DFT results

- amorphous SiO2 with 4.1 OH groups/nm², O atom (in ClOP; bonded to P; accepting 2 H bonds from O) of the adsorbed product of the step O-H* + O-POCl2* → (O)2POCl* + HCl (earlier: POCl3 binds at O-H and loses Cl as HCl), areal coverage of 0.69 per square nanometer: HSE06 ΔSCF on r2SCAN+rVV10 geometries (remark: its lab check passed, but had no case like this; one small patch, and a learned potential made the glass; the surface is metastable, as it has a lower form; the product may have lower forms) O 1s core ionization energy (relative to the vacuum level of the surface with no adsorbate, calibrated using one experimental peak) 537.69 eV, O 1s binding energy shift relative to the substrate peak -0.48 eV
- hydroxylated (-111) facet of m-HfO2 bearing 2.3 terminal and 2.3 bridging OH groups plus 2.3 adsorbed H2O per nm², surface O atom (bonded to 3 Hf, and to Zn of the adsorbate; 1.9 Å below the adsorbate-free surface's top heavy atom) beside the adsorbed product of the step O-H* + ZnEt2 → O-ZnEt* + C2H6, areal coverage of 0.76 per square nanometer: PBEsol ΔSCF on r2SCAN+rVV10 geometries (remark: its lab check passed, but had no case like this; the product may have lower forms) O 1s core ionization energy (relative to the vacuum level of the surface with no adsorbate, calibrated using one experimental peak) 534.66 eV, O 1s binding energy shift relative to the substrate peak -0.22 eV
- clean α-Al2O3(0001) slab, surface O atom (bonded to 3 Al, and to S of the adsorbate; 0.1 Å below the adsorbate-free surface's top heavy atom) beside reacted SF4 (split into F3S (on O) and F (on Al)), areal coverage of 0.73 per square nanometer: PBEsol ΔSCF on r2SCAN+rVV10 geometries (remark: its lab check passed, but had no case like this; other products may be lower) O 1s core ionization energy (relative to the vacuum level of the surface with no adsorbate, calibrated using one experimental peak) 535.96 eV, O 1s binding energy shift relative to the substrate peak 0.50 eV
- Y2O3(111) (bixbyite, hydroxylated, bridging OH: 3.1 nm⁻²), surface O atom (bonded to H and 2 Y; donating an H bond to O; 0.1 Å above the adsorbate-free surface's top heavy atom) beside reacted acetylacetone (enol) (split into C5H7O2 (on Y) and H (on O)), areal coverage of 0.52 per square nanometer: HSE06 ΔSCF on r2SCAN+rVV10 geometries (remark: its lab check passed, but had no case like this; other products may be lower) O 1s core ionization energy (relative to the vacuum level of the surface with no adsorbate, calibrated using one experimental peak) 534.37 eV, O 1s binding energy shift relative to the substrate peak 1.56 eV